ZnS/MgS heterojunction, pseudomorphic on ZnS₀.₅Se₀.₅(001) | HSE06 + SOC | conduction band discontinuity ΔEc (positive if higher in MgS): 0.328 eV | valence band discontinuity ΔEv (positive if higher in ZnS): 1.04 eV | theoretical band gap of ZnS: 3.18 eV | theoretical band gap of MgS: 4.55 eV
Pm-3m TbZn(111) on Fm-3m Au(111) | r²SCAN+rVV10 | work of separation W_sep: 3.23 J/m2 | shortest interatomic distance across the interface: 2.62 Å | work function difference (TbZn minus Au): -2.67 eV
MoSi₂N₄/SnSb₂Te₄ heterobilayer | r²SCAN+rVV10 with HSE06 band edges | conduction band discontinuity ΔEc (positive if higher in MoSi₂N₄): 0.797 eV
fluorite-type SrF₂(111) covered by Au(111) | r²SCAN+rVV10 (remark: this method failed a lab check: a work of adhesion's change between two substrates) | work of separation W_sep: 0.450 J/m2 | work of adhesion (limited to the metal's work of cohesion): 0.448 J/m2 | Young's contact angle: 129 degrees
cubic HfO₂(111) on a cubic PbS(100) substrate | r²SCAN+rVV10 | work of separation W_sep: 0.524 J/m2 | shortest interatomic distance across the interface: 2.60 Å | potential step due to the interface dipole: 0.777 eV
orthorhombic PdGe(011) on an α-BiTaO₄(010) substrate | r²SCAN+rVV10 (remark: this method failed a lab check: work of separation) | work of separation W_sep: 0.890 J/m2
rhombohedral Sr₂NBr(0001) on an InSe(0001) [P6₃/mmc] substrate | r²SCAN+rVV10 | work of separation W_sep: 0.164 J/m2 | shortest interatomic distance across the interface: 3.72 Å | potential step due to the interface dipole: -0.180 eV
hexagonal InN(10-10) on a hexagonal ZnO(11-20) substrate | r²SCAN+rVV10 | work of separation W_sep: 1.56 J/m2 | shortest interatomic distance across the interface: 1.96 Å | potential step due to the interface dipole: -0.278 eV
rutile-type SnO₂(110) covered by Au(001) | r²SCAN+rVV10 | interfacial distance: 1.82 Å
cubic RbGeI₃(110) on a cubic Ge(100) substrate, fit 4 | r²SCAN+rVV10 | work of separation W_sep: 0.682 J/m2 | shortest interatomic distance across the interface: 2.62 Å | potential step due to the interface dipole: -0.0776 eV
tetragonal Cs₂HgO₂(110) on a cubic Si(100) substrate, fit 3 | r²SCAN+rVV10 | work of separation W_sep: 1.64 J/m2 | shortest interatomic distance across the interface: 1.60 Å | potential step due to the interface dipole: -2.29 eV
cubic CeO₂(111)/rhombohedral Sb₂Te₃(0001) junction | r²SCAN+rVV10 with HSE06 band edges | valence band discontinuity ΔEv (positive if higher in CeO₂): -2.61 eV | conduction band discontinuity ΔEc (positive if higher in CeO₂): 0.659 eV
cubic BaSnO₃(100) on a zircon-type ZrSiO₄(110) substrate | r²SCAN+rVV10 | work of separation W_sep: 1.32 J/m2 | shortest interatomic distance across the interface: 2.00 Å | potential step due to the interface dipole: -1.71 eV
cubic RuAl(110) on a monoclinic As₂Te₃(001) substrate | r²SCAN+rVV10 | shortest interatomic distance across the interface: 2.31 Å | potential step due to the interface dipole: 0.717 eV
Co3Ni (P63/mmc) | r2SCAN | cell volume per atom: 11 Å³/atom
fcc Al(100) on a rutile IrO₂(110) substrate | r²SCAN+rVV10 | work of separation W_sep: 3.77 J/m2 | shortest interatomic distance across the interface: 1.78 Å | work function difference (Al minus IrO₂): -1.63 eV